Calculated properties

bare monoclinic HfO2(-111), C atom (in C6H16NSi; bonded to H, N and 2 C; one of 2 alike) of reacted SiH3(NiPr2) (split into C6H16NSi (on O) and H (on Hf)), coverage 0.76 per nm²; r²SCAN ΔSCF on r²SCAN+rVV10 geometries (remark: not checked against measurements; other products may be lower); core-level C 1s binding-energy shift (relative to C bonded to H, N and 2 C in gaseous SiH3(NiPr2)) -0.23 eV
quartz (SiO2) (P3221), N_O-Li_i complex, net spin 1 μB at charge -1 and 0 μB at charge -2, in a metastable form at charge -1; DD-r²SCAN (remark: one charge is never the lowest (negative U); the pair isn't bound at some charges; such values missed their lab check); vertical optical ionization energy, electron to the conduction band, initial charge state -2 4.14 eV; vertical emission energy for radiative hole capture at charge state -2 6.44 eV
clean Mo(110) surface, band of the C-C stretch of CH bonded to two C and Mo (mixed with the bend of CH bonded to two C and Mo; bend of CH bonded to two C and two Mo; the 3rd highest in wavenumber of 3 such; one mode per cell) at the reacting site after the step aniline → NHPh* + H* (aniline dissociates at a bond to H), 1.1 nm² cell; r²SCAN+rVV10 (remark: the product may have lower forms); mean length of the bonds involved in the stretch 1.442 Å; Cartesian interatomic force constant along the bond 24.9 eV/Å²; contribution of the assigned motion to the band 36 %
corundum (Al2O3), Cl_O-La_Al complex, charge 0, spin 1/2, about C1 symmetry, nucleus: La with 8 O at 2.16 to 2.81 Å and 1 Cl at 2.61 Å, part of the defect and with the most spin; HSE06 hybrid DFT (remark: this charge is never the stable one; the isotropic part lacks core polarization); isotropic HFCC for lanthanum-139 68.2 MHz; anisotropic ¹³⁹La hyperfine coupling constant b (A∥ = a + 2b) 21.1 MHz